DFT results

Within PBEsol, the (010) facet of Ga2AlP2As [Cm, #8] (3.9 Å thick film) is found to have a surface energy per unit area of 0.69 J m-2.
A (110) surface slab of zinc sulfide (with a thickness of about 10 Å) was studied in SCAN, where its E_vac − E_VBM equals 6.30 eV.
Within LAK, Pt_{Ag} (site 2 of 2) in 4H-silver (x_Pt = 25%) is found to have a density of electronic states g(E) within roughly 0.4 eV on either side of the Fermi level of 0.344 states/eV per atom.
The (010) facet of Ga5As4Sb [Cm, #8] (8.1 Å thick film) was studied in PBEsol, where its electron affinity χ equals 4.03 eV.